Simulation summary

We ran r2SCAN+rVV10//rev-vdW-DF2 on H-H bond scission in adsorbed H2 to give 2 H* on Mo(321) precovered by 10.8 F nm⁻² (periodic surface cell of 1.11 square nanometres) (remark: the same calculation in rev-vdW-DF2 missed its lab check on clean surfaces' barriers) and found that its intrinsic activation energy of the surface step, from the adsorbed reactant is 0.33 eV, its transition-state energy relative to the separately adsorbed products is 0.94 eV and its energy of the activated complex relative to the reactant in the gas phase is 0.24 eV.
When the decomposition of surface-bound CH3C(CH)(CH3)NH2 to surface-bound CH3C(C)(CH3)NH2 and hydrogen adatom on Ru(0001) is calculated with RPBE//rev-vdW-DF2, the intrinsic activation energy of the surface step, from the adsorbed reactant is 0.29 eV.
We ran r2SCAN+rVV10//rev-vdW-DF2 on surface decomposition of AlCl2* to AlCl* + Cl* on the Al termination of RuAl(100) (remark: the same calculation in rev-vdW-DF2 missed its lab check) and found that its intrinsic activation energy of the surface step, from the adsorbed reactant is 0.72 eV.
When the reaction CH3C(O)CHCCHC* → CH2C(O)CHCCHC* + H* on Ir(111) is calculated with optB88-vdW//rev-vdW-DF2 (remark: the same calculation in rev-vdW-DF2 missed its lab check), the intrinsic activation energy of the surface step, from the adsorbed reactant is 0.90 eV.
When the reaction RhCp(CO)2* → Rh(CO)2* + (Cp)* on Rh(111) precovered with 5.1 H per nm² (periodic surface cell of 1.57 square nanometres) is calculated with r2SCAN+rVV10//rev-vdW-DF2 (remark: the same calculation in rev-vdW-DF2 missed its lab check on clean surfaces' barriers; only an estimate, as no saddle converged; the slab's lower magnetic state isn't used; DFT didn't follow the whole path), the intrinsic activation energy of the surface step, from the adsorbed reactant is 0.49 eV and the energy of the activated complex relative to the reactant in the gas phase is -3.13 eV.
We ran r2SCAN+rVV10//rev-vdW-DF2 on the surface reaction CHNH(ads) → HCN(ads) + H(ads) on C49-TiSi2(021) with Si termination (lattice parameters a < c < b) (remark: the same calculation in rev-vdW-DF2 missed its lab check) and found that its intrinsic activation energy of the surface step, from the adsorbed reactant is 0.92 eV.
We ran r2SCAN+rVV10//rev-vdW-DF2 on the Al–Cl bond-breaking step Al[MeC(NMe)2]Cl2* → Al[MeC(NMe)2]Cl* + Cl* on NiAl(110) (mixed Al/Ni termination) (Me-amd: N,N'-dimethylacetamidinate) (remark: the same calculation in rev-vdW-DF2 missed its lab check; the saddle has no imaginary mode on a rigid slab; close to its periodic image, so may depend on the cell's size; DFT didn't follow the whole path) and found that its intrinsic activation energy of the surface step, from the adsorbed reactant is 0.17 eV and its energy of the activated complex relative to the reactant in the gas phase is -1.49 eV.
We ran rev-vdW-DF2 on MoO(NH)(OH)Cl2* dissociation to Mo(NH)(OH)Cl2* and O* on the Mo/N termination of β-Mo2N(001) (remark: this method missed its lab check) and found that its intrinsic activation energy of the surface step, from the adsorbed reactant is 1.36 eV.
When the reaction W(N(CH3)2)2* → W(CH3NCH2)(N(CH3)2)* + H* on Si-terminated tetragonal WSi2(112) is calculated with rev-vdW-DF2 (remark: this method missed its lab check), the intrinsic activation energy of the surface step, from the adsorbed reactant is 0.86 eV.
We ran r2SCAN+rVV10//rev-vdW-DF2 on cleavage of hydrogen from surface-bound SiH2I2, with SiHI2 and H both staying adsorbed, on tetragonal MoSi2(112) terminated by silicon (remark: the same calculation in rev-vdW-DF2 missed its lab check) and found that its intrinsic activation energy of the surface step, from the adsorbed reactant is 0.29 eV and its energy of the activated complex relative to the reactant in the gas phase is -0.35 eV.